First-principles data

With PBEsol ΔSCF on r2SCAN+rVV10 geometries, we obtain for a surface Co atom (bonded to H and 9 Co; level with the adsorbate-free surface's top heavy atom; one of 2 alike) beside the adsorbed product of the step GeH4 → GeH3* + H* on clean (0001) surface of cobalt (surface coverage 1.19 nm⁻²) (remark: its lab check passed, but had no case like this; its calibration, in a metal, may not carry over; the product may have lower forms; about the mean of a spin-split line) a core-level Co 2p3/2 binding energy (from the Fermi level, calibrated to one measured line) of 778.22 eV.